compound & space group & method & result \\
\hline
TlBiCdCl6 (thallium bismuth cadmium chloride) & P-31c & r2SCAN+rVV10 & nearest-neighbour Cd–Cl distance 2.63 Å; nearest-neighbour Bi–Cl distance 2.72 Å; nearest-neighbour Tl–Cl distance 3.15 Å \\
Na2TlTiCl6 & P1 & r2SCAN+U+rVV10 & nearest-neighbour Ti–Cl distance 2.42 Å; nearest-neighbour Na–Cl distance 2.71 Å; nearest-neighbour Tl–Cl distance 3.00 Å \\
Ta-Pd compound Ta2Pd3 & I4/mmm & r2SCAN & nearest-neighbour Ta–Pd distance 2.77 Å; nearest-neighbour Pd–Pd distance 2.82 Å \\
Lu5Rh4Ge10 (lutetium rhodium germanide) & P4/mbm & r2SCAN & nearest-neighbour Rh–Ge distance 2.41 Å; nearest-neighbour Ge–Ge distance 2.43 Å; nearest-neighbour Lu–Ge distance 2.87 Å \\
K2PbZr3O8 (potassium lead zirconium oxide) & R3m & r2SCAN & nearest-neighbour Zr–O distance 2.04 Å; nearest-neighbour Pb–O distance 2.24 Å; nearest-neighbour K–O distance 2.57 Å \\
HfTcFeSb (hafnium technetium iron antimonide) & F-43m & r2SCAN & nearest-neighbour Hf–Fe distance 2.73 Å; nearest-neighbour Hf–Tc distance 2.73 Å; nearest-neighbour Tc–Sb distance 2.73 Å \\
K2TlAlF6 & R-3 & r2SCAN & nearest-neighbour Al–F distance 1.82 Å; nearest-neighbour K–F distance 2.64 Å; nearest-neighbour Tl–F distance 2.70 Å \\
Y4MgTe5 (yttrium magnesium telluride) & I4/m & r2SCAN+rVV10 & nearest-neighbour Mg–Te distance 2.91 Å; nearest-neighbour Y–Te distance 3.05 Å \\
Sr2CaAl2P4 (strontium calcium aluminum phosphide) & C2/m & r2SCAN & nearest-neighbour Al–P distance 2.29 Å; nearest-neighbour Ca–P distance 2.86 Å; nearest-neighbour Sr–P distance 3.12 Å \\
Ca-Ag-Ga compound Ca2Ag2Ga & C2/m & r2SCAN & nearest-neighbour Ag–Ga distance 2.61 Å; nearest-neighbour Ca–Ag distance 3.17 Å \\
titanium monosulfide & Pnma & r2SCAN & nearest-neighbour Ti–S distance 2.41 Å \\
TlCoGaO4 (thallium cobalt gallium oxide) & Imma & r2SCAN+U & nearest-neighbour Ga–O distance 1.88 Å; nearest-neighbour Co–O distance 2.12 Å; nearest-neighbour Tl–O distance 2.24 Å \\
K3Pm3NpS8 & R-3m & r2SCAN+rVV10 & nearest-neighbour Np–S distance 2.72 Å; nearest-neighbour Pm–S distance 2.82 Å; nearest-neighbour K–S distance 3.20 Å \\
MnFe4IrSi2 (manganese iron iridium silicide) & P-4m2 & r2SCAN & nearest-neighbour Fe–Fe distance 2.45 Å; nearest-neighbour Mn–Fe distance 2.45 Å; nearest-neighbour Fe–Si distance 2.48 Å; nearest-neighbour Mn–Si distance 2.48 Å; nearest-neighbour Ir–Si distance 2.50 Å \\
BiCrTaO6 (bismuth chromium tantalum oxide) & Cmm2 & r2SCAN+U & nearest-neighbour Ta–O distance 1.89 Å; nearest-neighbour Cr–O distance 1.97 Å; nearest-neighbour Bi–O distance 2.12 Å \\
Cs4Ho3ErSe8 (cesium holmium erbium selenide) & R-3m & r2SCAN+rVV10 & nearest-neighbour Er–Se distance 2.86 Å; nearest-neighbour Ho–Se distance 2.86 Å; nearest-neighbour Cs–Se distance 3.55 Å \\
K4CdCl6 & R-3c & r2SCAN+rVV10 & nearest-neighbour Cd–Cl distance 2.64 Å; nearest-neighbour K–Cl distance 3.06 Å \\
Tl4PuSe4 (thallium plutonium selenide) & C2/m & r2SCAN+rVV10 & nearest-neighbour Pu–Se distance 2.80 Å; nearest-neighbour Tl–Se distance 2.99 Å \\
Co-Ir compound Co4Ir & I4/m & r2SCAN & nearest-neighbour Co–Co distance 2.50 Å; nearest-neighbour Co–Ir distance 2.55 Å \\
Ca-Ni-In compound Ca2Ni2In & Immm & r2SCAN & nearest-neighbour Ni–Ni distance 2.41 Å; nearest-neighbour Ni–In distance 2.64 Å; nearest-neighbour Ca–Ni distance 3.02 Å \\
Ba-Pd-Zn-Ga compound BaPdZnGa & R3m & r2SCAN & nearest-neighbour Pd–Ga distance 2.56 Å; nearest-neighbour Zn–Ga distance 2.64 Å; nearest-neighbour Ba–Pd distance 3.25 Å \\
C6H16Cl2N2 & P21/c & r2SCAN+rVV10 & nearest-neighbour H–N distance 1.04 Å; nearest-neighbour C–H distance 1.09 Å; nearest-neighbour H–Cl distance 2.11 Å \\
Na-Sr-Bi compound NaSrBi & P-62m & r2SCAN+rVV10 & nearest-neighbour Na–Bi distance 3.18 Å; nearest-neighbour Sr–Bi distance 3.49 Å \\
Ac2SnAt2 & R-3m & r2SCAN+rVV10 & nearest-neighbour Ac–Sn distance 3.33 Å; nearest-neighbour Ac–At distance 3.52 Å \\
K4La3InO8 & R-3m & r2SCAN & nearest-neighbour In–O distance 2.31 Å; nearest-neighbour La–O distance 2.41 Å; nearest-neighbour K–O distance 2.79 Å \\
Rb3YSc2Se6 & C2/m & r2SCAN+rVV10 & nearest-neighbour Sc–Se distance 2.75 Å; nearest-neighbour Y–Se distance 2.86 Å; nearest-neighbour Rb–Se distance 3.33 Å \\
CsLi6NbO6 (cesium lithium niobium oxide) & R-3m & r2SCAN & nearest-neighbour Li–O distance 1.95 Å; nearest-neighbour Nb–O distance 2.02 Å; nearest-neighbour Cs–Li distance 3.00 Å \\
La-Mg-Zn compound La4MgZn2 & R-3m & r2SCAN & nearest-neighbour La–Zn distance 3.10 Å; nearest-neighbour La–Mg distance 3.36 Å \\
Fe-Ni-Rh compound Fe4NiRh3 & I4/mmm & r2SCAN & nearest-neighbour Fe–Ni distance 2.56 Å; nearest-neighbour Fe–Rh distance 2.56 Å \\
SrTe3 & P4/mmm & r2SCAN+rVV10 & nearest-neighbour Sr–Te distance 3.25 Å; nearest-neighbour Te–Te distance 3.25 Å \\
Ga5P3Te2S & Pmm2 & r2SCAN & nearest-neighbour Ga–S distance 2.25 Å; nearest-neighbour Ga–P distance 2.34 Å; nearest-neighbour Ga–Te distance 2.61 Å \\
Tl2NpS2Cl2 & C2/m & r2SCAN+rVV10 & nearest-neighbour Np–S distance 2.62 Å; nearest-neighbour Np–Cl distance 2.63 Å; nearest-neighbour Tl–S distance 3.26 Å \\